Calculated properties

Within r²SCAN, a Ca5AgO6(10-1) slab (#12) (terminated by O over Ca5AgO4, from the bulk band edges) is found to have an electron affinity χ of 3.62 eV.

The (10-1) surface of PSe (P21/c) (ending in Se over P, from the bulk band edges) was studied in HSE06, where its electron affinity χ equals 3.18 eV.

a RuGa3(001) slab (#136) (terminated by Ga over Ga, from the bulk band edges) was studied in r²SCAN, where its electron affinity χ equals 3.63 eV.

The (100) surface of Hg2SnS2Br2 (P21/c) (ending in Br over Hg, from the bulk band edges) was studied in r2SCAN+rVV10, where its electron affinity χ equals 4.03 eV.

Within r²SCAN, a Bi2(SeO3)3(10-1) slab (#14) (terminated by O over O and 2 Se, from the bulk band edges) is found to have an electron affinity χ of 2.77 eV.

The (010) surface of CoFeO(PO4) (Pnma) (ending in half a plane of Co over O, from the bulk band edges) was studied in HSE06, where its electron affinity χ equals 4.22 eV.

a Ba3ZnO4(10-11) slab (#167) (terminated by half a layer of O over Ba, from the bulk band edges) was studied in r²SCAN, where its electron affinity χ equals 1.49 eV.

Within r²SCAN, the (110) surface of Sr2ZnTeO6 (C2/m) (ending in half a plane of Zn over O, from the bulk band edges) is found to have an electron affinity χ of 3.04 eV.

Within HSE06, a Cu2ZnSiTe2Se2(111) slab (#42) (terminated by half a layer of Zn over Te, from the bulk band edges) is found to have an electron affinity χ of 3.83 eV.

Within HSE06, a LaY(AsO4)2(001) slab (#82) (terminated by 2 O over YAs, from the bulk band edges) is found to have an electron affinity χ of 2.61 eV.

Within r²SCAN, a Sr2MgWO6(110) slab (#225) (terminated by 2 O over Sr2MgWO2, from the bulk band edges) is found to have an electron affinity χ of 3.05 eV.

The (011) surface of YCuS2 (P212121) (ending in Cu over S, from the bulk band edges) was studied in r²SCAN, where its electron affinity χ equals 4.14 eV.